Simulation summary

Q: What does a collision-limit estimate on ωB97M-V//PBE0-D3(BJ) with Lindemann falloff give for the gas-phase reaction Mo(acac)3 → Mo(CH3C(O)CHC(CH2)O)(acac)2 + H (acac: acetylacetonate) (remark: not checked against measurements)?
A: The log10 of an upper bound on the rate constant in s⁻¹ (300 °C, in 100 Pa of N2) is -16.3.

Q: What does a collision-limit estimate on PBE0-D3(BJ) with Lindemann falloff give for the gas-phase reaction CHCCCH → CHCCC + H (remark: not checked against measurements)?
A: The log10 of an upper bound on the rate constant in s⁻¹ (300 °C, in 100 Pa of N2) is -31.1.

Q: What does a collision-limit estimate on PBE0-D3(BJ) with Lindemann falloff give for the gas-phase reaction Al(CH3CH(CH2)CH3)2(CH3) → Al(CH3CH(CH2)CH3)(CH3CHCH2)(CH3) + CH3 (remark: not checked against measurements)?
A: The log10 of an upper bound on the rate constant in s⁻¹ (300 °C, in 100 Pa of N2) is -8.7.

Q: What does a collision-limit estimate on ωB97M(2)//PBE0-D3(BJ) with Lindemann falloff give for the gas-phase reaction CH3C(CH2)NC(CH3)NCCH2 → CH3C(CH2)NCCH3 + CH2CN (remark: not checked against measurements)?
A: The log10 of an upper bound on the rate constant in s⁻¹ (300 °C, in 100 Pa of N2) is -1.8.

Q: What does a collision-limit estimate on CCSD(T)//PBE0-D3(BJ) with Lindemann falloff give for the gas-phase reaction Ir(hfac)(CO)2 → Ir(hfac)(CO) + CO (hfac: hexafluoroacetylacetonate) (remark: not checked against measurements)?
A: The log10 of an upper bound on the rate constant in s⁻¹ (300 °C, in 100 Pa of N2) is -7.5.

Q: What does a collision-limit estimate on PBE0-D3(BJ) with Lindemann falloff give for the gas-phase reaction NHCHCHNH → NHCHCNH + H (remark: not checked against measurements)?
A: The log10 of an upper bound on the rate constant in s⁻¹ (300 °C, in 100 Pa of N2) is -16.5.

Q: What does a collision-limit estimate on ωB97M-V//PBE0-D3(BJ) with Lindemann falloff give for the gas-phase reaction Zn(C2H5)(dmap) → Zn(C2H5) + dmap (dmap: 1-dimethylamino-2-propoxide) (remark: not checked against measurements)?
A: The log10 of an upper bound on the rate constant in s⁻¹ (300 °C, in 100 Pa of N2) is -16.6.

Task: estimate the a collision-limit estimate on PBE0-D3(BJ) with Lindemann falloff result for the gas-phase reaction WOI4 → WOI3 + I (remark: not checked against measurements).
Answer: log10 of an upper bound on the rate constant in s⁻¹ (300 °C, in 100 Pa of N2) 3.0

Task: estimate the a collision-limit estimate on PBE0-D3(BJ) with Lindemann falloff result for the gas-phase reaction AlH2Br → AlHBr + H (remark: not checked against measurements).
Answer: log10 of an upper bound on the rate constant in s⁻¹ (300 °C, in 100 Pa of N2) -17.6

Q: What does a collision-limit estimate on CCSD(T)//PBE0-D3(BJ) with Lindemann falloff give for the gas-phase reaction CHCF → CCF + H (remark: not checked against measurements; a large T1 diagnostic; the program warned about an electronic state)?
A: The log10 of an upper bound on the rate constant in s⁻¹ (300 °C, in 100 Pa of N2) is -36.8.

Q: What does transition-state theory on CCSD(T)//PBE0-D3(BJ) with Lindemann falloff give for the gas-phase reaction Al(EtCp)(CH3)2 → AlH(CH3)2 + cyclo[C(CHCH3)CHCHCHCH] (remark: the same calculation in ωB97M-V missed its lab check on main-group rates; the saddle lies below the separated products; a bond opens before this saddle, over an unknown barrier)?
A: The log10 of an upper bound on the rate constant in s⁻¹ (300 °C, in 100 Pa of N2) is -2.3.

Q: What does a collision-limit estimate on PBE0-D3(BJ) with Lindemann falloff give for the gas-phase reaction Al(CH3)2Cp → Al(CH3)Cp + CH3 (remark: not checked against measurements)?
A: The log10 of an upper bound on the rate constant in s⁻¹ (300 °C, in 100 Pa of N2) is -10.1.

Task: estimate the a collision-limit estimate on ωB97M(2)//PBE0-D3(BJ) with Lindemann falloff result for the gas-phase reaction BH2N(C(CH3)(NCH3))(CH3) → BH2N(C(CH3)(N))(CH3) + CH3 (remark: not checked against measurements).
Answer: log10 of an upper bound on the rate constant in s⁻¹ (300 °C, in 100 Pa of N2) -11.1

Task: estimate the a collision-limit estimate on ωB97M(2)//PBE0-D3(BJ) with Lindemann falloff result for the gas-phase reaction WOBr3 → WOBr2 + Br (remark: not checked against measurements; a ground state's spin is unsure).
Answer: log10 of an upper bound on the rate constant in s⁻¹ (300 °C, in 100 Pa of N2) -12.5

Q: What does a collision-limit estimate on CCSD(T)//PBE0-D3(BJ) with Lindemann falloff give for the gas-phase reaction Al(CH3)Br2 → Al(CH3)Br + Br (remark: not checked against measurements)?
A: The log10 of an upper bound on the rate constant in s⁻¹ (300 °C, in 100 Pa of N2) is -21.6.

Q: What does a collision-limit estimate on r2SCAN-D4//PBE0-D3(BJ) with Lindemann falloff give for the gas-phase reaction BHBr2 → BBr2 + H (remark: not checked against measurements)?
A: The log10 of an upper bound on the rate constant in s⁻¹ (300 °C, in 100 Pa of N2) is -24.5.

Task: estimate the a collision-limit estimate on ωB97M-V//PBE0-D3(BJ) with Lindemann falloff result for the gas-phase reaction Al(CH3)2I → Al(CH3)I + CH3 (remark: not checked against measurements).
Answer: log10 of an upper bound on the rate constant in s⁻¹ (300 °C, in 100 Pa of N2) -13.7

Q: What does a collision-limit estimate on PBE0-D3(BJ) with Lindemann falloff give for the gas-phase reaction BH2OH → BH2O + H (remark: not checked against measurements)?
A: The log10 of an upper bound on the rate constant in s⁻¹ (300 °C, in 100 Pa of N2) is -22.7.

Q: What does a collision-limit estimate on CCSD(T)//PBE0-D3(BJ) with Lindemann falloff give for the gas-phase reaction cyclo[CH(SiCl3)CHCHCHCH] → cyclo[C(SiCl3)CHCHCHCH] + H (remark: not checked against measurements)?
A: The log10 of an upper bound on the rate constant in s⁻¹ (300 °C, in 100 Pa of N2) is -14.4.

Q: What does a collision-limit estimate on ωB97M(2)//PBE0-D3(BJ) with Lindemann falloff give for the gas-phase reaction Hf(N(CH3)2)3Cp → Hf(N(CH3)2)3 + Cp (remark: not checked against measurements)?
A: The log10 of an upper bound on the rate constant in s⁻¹ (300 °C, in 100 Pa of N2) is -19.2.

Q: What does a collision-limit estimate on r2SCAN-D4//PBE0-D3(BJ) with Lindemann falloff give for the gas-phase reaction Ru(hfac)2(CO)2 → Ru(hfac)2(CO) + CO (hfac: hexafluoroacetylacetonate) (remark: not checked against measurements)?
A: The log10 of an upper bound on the rate constant in s⁻¹ (300 °C, in 100 Pa of N2) is -0.4.

Task: estimate the a collision-limit estimate on ωB97M(2)//PBE0-D3(BJ) with Lindemann falloff result for the gas-phase reaction Al(Me-amd)I2 → Al(CH3NC(CH3)NCH2)I2 + H (Me-amd: N,N'-dimethylacetamidinate) (remark: not checked against measurements).
Answer: log10 of an upper bound on the rate constant in s⁻¹ (300 °C, in 100 Pa of N2) -17.9

Task: estimate the a collision-limit estimate on r2SCAN-D4//PBE0-D3(BJ) with Lindemann falloff result for the gas-phase reaction Al(CH3CH(CH3)O)(N(CH3)2)2 → Al(N(CH3)2)2(CH3CHO) + CH3 (remark: not checked against measurements).
Answer: log10 of an upper bound on the rate constant in s⁻¹ (300 °C, in 100 Pa of N2) -9.6

Task: estimate the a collision-limit estimate on PBE0-D3(BJ) with Lindemann falloff result for the gas-phase reaction AlH(CH3)I → AlHI + CH3 (remark: not checked against measurements).
Answer: log10 of an upper bound on the rate constant in s⁻¹ (300 °C, in 100 Pa of N2) -12.9